Simulation summary

1. WMo$_{3}$V$_{4}$ in No. 69: optB86b-vdW (remark: doubtful: it includes the strain energy of another functional's geometry) VMo–VW mixing energy (Cmmm endmembers as reference) 1.180 meV per atom
2. V2MoW in Pmmm: RPA@r2SCAN VMo–VW mixing energy (Cmmm endmembers as reference) -4.176 meV per atom